DFT results

| compound | space group | system | theory | remark | result |
|---|---|---|---|---|---|
| Zr$_3$Ta$_2$C$_5$ | - | (100) slab, roughly 14 Å in thickness, a {211} face of the cubic parent, outermost tantalum substituted with molybdenum | PBEsol | - | ⟨d$_{NN}$⟩ 2.163 Å; vertical distance between the top and bottom atoms 12.77 Å; nearest-neighbor distance between a substituted site and the rest of the film 1.962 Å |
| trigonal PbB$_2$O$_3$F$_2$ | P31m, #157 | - | rMGGAC | - | calculated widest gap in the density of states around E$_F$ 5.968 eV; calculated energy of the lowest unoccupied state relative to the highest occupied state 5.968 eV |
| tetragonal YIrInGa$_4$ | P4/mmm, #123 | neutral V$_{\mathrm{Ir}}$, supercell of 28 atoms | mBEEF | - | DOS near E$_F$ (about ±0.4 eV) 0.325 states/eV per atom |
| Al2SiO5 | Cmcm | - | PBEsol | - | conduction-band effective mass 0.40 m0 |
| orthorhombic Y$_3$Co | Pnma, #62 | (001)-oriented surface, 9.3 Å thick | r2SCAN | - | electron work function 3.4 eV |
| hexagonal ordered Sc$_5$Sb$_{1.5}$As$_{1.5}$ | P$\bar{6}$2m, #189 | Sn$_{\mathrm{As}}$, 1 out of 6 | r²SCAN+SOC | - | DOS near E$_F$ (about ±0.4 eV) 0.753 states/eV per atom |
| CoPdNi2 | R3m | (11-20) surface, 7.7 Å film | WC | - | calculated bandgap 0.0 eV |
| marcasite-type platinum dibismuthide | - | - | HSE06 | doubtful: it includes the strain energy of another functional's geometry | formation energy per atom -0.3 eV atom⁻¹ |